amorphous InGaZnO4, In atom (bonded to 5 O; 3.18 Å from the defect) at an O vacancy holding one H (charge -1; as H on metal; the missing O was bonded to 1 In, 1 Ga and 1 Zn; nearest metals In at 1.8 Å, Zn at 1.9 Å, Ga at 2.1 Å, In at 2.7 Å and In at 3.5 Å) / r2SCAN (remark: not checked against measurements; a learned potential made the glass; it may ionize in a larger cell; metals trap two of the electrons, and in HSE06 such forms are almost never as stable as charge +1; without the cell's charged background, about 0.2 eV higher per unit of positive charge; with the core hole its sign may differ) / In 1s BE shift (initial state only) vs. mean In BE of the defect-free film 0.14 eV / initial-state In 1s core-level shift (CLS) from the same atom's binding energy in the pristine structure -0.02 eV
amorphous In2O3, In atom (bonded to 6 O; to 5 O without the defect; 3.86 Å from the defect) at interstitial H (charge -1; as a hydroxyl; nearest metals In at 2.4 Å, In at 2.5 Å, In at 2.6 Å, In at 2.8 Å and In at 3.1 Å) / r2SCAN (remark: not checked against measurements; a learned potential made the glass; the structure isn't a minimum in HSE06; metals trap two of the electrons, and in HSE06 such forms are almost never as stable as charge +1; includes a lasting rearrangement of the glass; without the cell's charged background, about 0.2 eV higher per unit of positive charge; with the core hole its sign may differ) / In 1s BE shift (initial state only) vs. mean In BE of the defect-free film 0.15 eV / initial-state In 1s core-level shift (CLS) from the same atom's binding energy in the pristine structure -0.04 eV
amorphous InGaZnO_x (In/Ga/Zn molar ratio 4/1/1), In atom (bonded to 6 O; to 5 O without the defect; 3.80 Å from the defect) at an O vacancy (charge +2; the missing O was bonded to 2 In, 1 Ga and 1 Zn; nearest metals Ga at 2.3 Å, In at 2.3 Å, In at 2.5 Å, Zn at 2.7 Å and In at 3.6 Å) / r2SCAN (remark: not checked against measurements; a learned potential made the glass; includes a lasting rearrangement of the glass; without the cell's charged background, about 0.2 eV higher per unit of positive charge; with the core hole its sign may differ) / In 1s BE shift (initial state only) vs. mean In BE of the defect-free film 0.32 eV / initial-state In 1s core-level shift (CLS) from the same atom's binding energy in the pristine structure 0.13 eV
amorphous In-Ga-O with In:Ga = 3:1, In atom (bonded to 4 O; to 5 O without the defect; 2.63 Å from the defect) at an O vacancy holding one H (charge +1; as H on metal; the missing O was bonded to 2 In and 1 Ga; nearest metals Ga at 1.8 Å, In at 2.6 Å, In at 2.6 Å, Ga at 2.9 Å and In at 3.6 Å) / r2SCAN (remark: not checked against measurements; a learned potential made the glass; without the cell's charged background, about 0.2 eV higher per unit of positive charge; with the core hole its sign may differ) / In 1s BE shift (initial state only) vs. mean In BE of the defect-free film 0.21 eV / initial-state In 1s core-level shift (CLS) from the same atom's binding energy in the pristine structure -0.18 eV